| Formula | Method | Remark | Result | measured |
|---|---|---|---|---|
| dizirconium silicide/6H-SiC(000-1) metal-semiconductor junction | r2SCAN with HSE06 band edges | this method failed its lab check | electron injection barrier 1.07 eV; hole injection barrier 1.84 eV | - |
| TiSi on CdTe(001) | r2SCAN with HSE06 band edges | this method failed a lab check: a barrier's change between two contacts on one III–V crystal; this method failed a lab check: a barrier's change between two nitrides or other such compounds on Si or Ge | electron injection barrier 0.66 eV; hole injection barrier 0.59 eV | - |
| I-42d CdSiAs2(101) on F-43m TaRuSb(110) | r2SCAN+rVV10 | - | work of separation 1.76 J m-2; shortest nearest-neighbour distance across the interface 2.45 Å; interface dipole 0.31 eV | - |
| potassium tantalate/bismuth scandate heterojunction, strained to BiScO$_{3}$ (001) | a dielectric-dependent hybrid with spin–orbit coupling | this method failed a lab check: barrier for electrons | band offset CBM(BiScO$_{3}$) − CBM(KTaO$_{3}$) 0.502 eV | - |
| iron platinum (101)/LSO(11-1) interface | r2SCAN+rVV10 | this method failed a lab check: work of separation | work of separation 1.38 J m-2 | - |
| magnesium hydride (100)/boron carbide (010) interface | r2SCAN+rVV10 | - | work of separation 3.03 J m-2; shortest nearest-neighbour distance across the interface 1.19 Å; interface dipole 0.32 eV | - |
| Si$_{0.28125}$Ge$_{0.65625}$Sn$_{0.0625}$/Ge$_{0.4375}$Si$_{0.5625}$ heterojunction, strained to Ge (001) | HSE06 with spin–orbit coupling | - | band offset CBM(Si$_{0.5625}$Ge$_{0.4375}$) − CBM(Si$_{0.28125}$Ge$_{0.65625}$Sn$_{0.0625}$) -0.371 eV; band offset VBM(Si$_{0.28125}$Ge$_{0.65625}$Sn$_{0.0625}$) − VBM(Si$_{0.5625}$Ge$_{0.4375}$) 0.176 eV; computed bandgap of Si$_{0.28125}$Ge$_{0.65625}$Sn$_{0.0625}$ 0.835 eV; computed bandgap of Ge0.4375Si0.5625 0.640 eV | - |
| tin dioxide (110)/rubidium chloride (100) interface | r2SCAN+rVV10 | - | work of separation 0.56 J m-2; shortest nearest-neighbour distance across the interface 2.55 Å; interface dipole 2.39 eV | - |
| Zn on AlN(0001) | r2SCAN with HSE06 band edges | this method failed its lab check | electron injection barrier 2.12 eV; hole injection barrier 3.48 eV | - |
| cesium fluoride (100)/indium antimonide (100) heterostructure | r2SCAN+rVV10 with HSE06 band edges | - | band offset VBM(CsF) − VBM(InSb) -3.84 eV; band offset CBM(CsF) − CBM(InSb) 3.42 eV | - |
| Pt(111) on WSi2(001) (molybdenum disilicide structure) | r2SCAN+rVV10 | this method failed its lab check | work of separation 4.88 J m-2; interfacial work of adhesion (bounded above by 2γ of the metal) 4.20 J m-2; θ$_{c}$ 0 degrees | - |
| ScGe on GaN(0001) | r2SCAN with HSE06 band edges | this method failed its lab check | electron injection barrier -0.45 eV; hole injection barrier 3.60 eV | - |
| vanadium/silicon(111) metal-semiconductor junction | r2SCAN with HSE06 band edges | - | electron injection barrier 0.54 eV; hole injection barrier 0.58 eV | V on Si: Schottky barrier for electrons = 0.7 eV (n-type) |
| a-AlBO$_{3}$/InGaP$_{2}$ | r²SCAN | a learned potential made the glass; this method failed its lab check | density of the dielectric 2.265 g/cc; insulator ε$_{∞}$ 2.307 | - |
| Cu$_{3}$Au(111)/platinum disulfide (0001) interface | r2SCAN+rVV10 | this method failed a lab check: work of separation | work of separation 1.15 J m-2 | - |
| YCo$_{5}$(10-10)/Ag$_{2}$BaGeS$_{4}$(110) interface | r2SCAN+rVV10 | - | shortest nearest-neighbour distance across the interface 2.23 Å; interface dipole -0.12 eV | - |
| Mg-terminated potassium magnesium fluoride (001)–Pt$_{3}$Sn(111) interface | r2SCAN+rVV10 | this method failed a lab check: a work of adhesion's change between two substrates | work of separation 0.57 J m-2; interfacial work of adhesion (bounded above by 2γ of the metal) 0.57 J m-2; θ$_{c}$ 132 degrees | - |
| I4/mmm SrO2(001) on P42/mcm AgTaF6(001) | r2SCAN+rVV10 with HSE06 band edges | - | band offset VBM(SrO$_{2}$) − VBM(AgTaF$_{6}$) 1.88 eV; band offset CBM(SrO$_{2}$) − CBM(AgTaF$_{6}$) 1.39 eV | - |
| BaPd(010)/BiCuS$_{2}$(001) interface | r2SCAN+rVV10 | - | shortest nearest-neighbour distance across the interface 2.36 Å; interface dipole -2.86 eV | - |
| V-terminated SrVO$_{3}$(001)–rhodium(001) interface | r2SCAN+rVV10 | - | interfacial separation 1.95 Å | - |
| AuIn$_{2}$/aluminum nitride (0001) metal-semiconductor junction | r²SCAN | - | areal energy density of the interface 2.10 J m-2 | - |
| ZrNi$_{3}$/Ga$_{2}$AsP(110) metal-semiconductor junction | r2SCAN with HSE06 band edges | this method failed its lab check | electron injection barrier 1.02 eV; hole injection barrier 0.79 eV | - |
| tantalum pentoxide (100)–CuAu(101) interface | r2SCAN+rVV10 with HSE06 band edges | - | electron injection barrier 0.61 eV | - |
| lanthanum hafnate (110)/TiNb$_{3}$O$_{6}$(10-11) heterostructure | r2SCAN+rVV10 with HSE06 band edges | - | band offset VBM(La$_{2}$Hf$_{2}$O$_{7}$) − VBM(TiNb$_{3}$O$_{6}$) -3.03 eV; band offset CBM(La$_{2}$Hf$_{2}$O$_{7}$) − CBM(TiNb$_{3}$O$_{6}$) 1.53 eV | - |
| Mo0.75W0.25Se2 on PtSeS | r2SCAN+rVV10 with HSE06 band edges | - | band offset CBM(Mo$_{0.75}$W$_{0.25}$Se$_{2}$) − CBM(PtSeS) 0.754 eV | - |
| I-42d AgAlSe2(103) on I-42d AgAlS2(103) | r2SCAN+rVV10 with HSE06 band edges | not checked against measurements | band offset VBM(AgAlSe$_{2}$) − VBM(AgAlS$_{2}$) 0.60 eV; band offset CBM(AgAlSe$_{2}$) − CBM(AgAlS$_{2}$) -0.28 eV | - |
| Fd-3m Ge(110) on F-43m CuBr(110) | r2SCAN+rVV10 | - | work of separation 1.00 J m-2; smallest atom-to-atom distance between the two slabs 2.28 Å; interface dipole 0.02 eV | - |
| LaH2 on Si(111) | r²SCAN | - | areal energy density of the interface -0.06 J m-2 | - |
| a-Zn$_{0.8}$Ta$_{0.2}$O$_{1.3}$/indium antimonide | r2SCAN with hybrid band edges | a learned potential made the glass; this method failed its lab check | conduction band offset (barrier for electrons) 1.442 eV; valence band offset (barrier for holes) 2.807 eV | - |
| GaP$_{0.1875}$As$_{0.8125}$/gallium arsenide heterojunction, strained to GaP$_{0.875}$Sb$_{0.125}$ (001) | HSE06 with spin–orbit coupling | - | band offset CBM(GaAs) − CBM(GaAs$_{0.8125}$P$_{0.1875}$) -0.093 eV; band offset VBM(GaAs$_{0.8125}$P$_{0.1875}$) − VBM(GaAs) -0.118 eV; computed bandgap of GaP0.1875As0.8125 1.636 eV; computed bandgap of GaAs 1.425 eV | - |
| gallium arsenide/In$_{0.5}$Ga$_{0.5}$As$_{0.1875}$P$_{0.8125}$ heterojunction, strained to GaAs (001) | HSE06 with spin–orbit coupling | - | band offset CBM(In$_{0.5}$Ga$_{0.5}$As$_{0.1875}$P$_{0.8125}$) − CBM(GaAs) 0.071 eV; band offset VBM(GaAs) − VBM(In$_{0.5}$Ga$_{0.5}$As$_{0.1875}$P$_{0.8125}$) 0.319 eV; computed bandgap of GaAs 1.304 eV; computed bandgap of In$_{0.5}$Ga$_{0.5}$As$_{0.1875}$P$_{0.8125}$ 1.694 eV | - |
| crystalline Nb3Ti on amorphous Al2O3 with 7 O/nm² between them | r²SCAN | a learned potential made the glass | work function of the separated electrode 4.428 eV; unrelaxed work of adhesion 1.724 J m-2 | - |